Simulation summary

According to transition-state theory on r²SCAN+rVV10, one He atom in amorphous ZrSiO4 (at one cell's bottleneck, in a ring of 2 Zr, 3 Si and 5 O atoms, centred 1.96 Å from the nearest atom of the undisturbed glass, closest contact He to O 2.18 Å) (remark: this method missed its lab check on average over such films; a learned potential made the glass; uncertain by an order of magnitude or more; a real film may be far more permeable) has a common logarithm of that cell's permeation coefficient in mol/(m s Pa) for a dilute gas at 25 °C of -25.4, a common logarithm of that cell's permeation coefficient in mol/(m s Pa) for a dilute gas at 200 °C of -20.9, a common logarithm of that cell's permeation coefficient in mol/(m s Pa) for a dilute gas at 400 °C of -18.6 and a common logarithm of that cell's permeation coefficient in mol/(m s Pa) for a dilute gas at 900 °C of -16.2.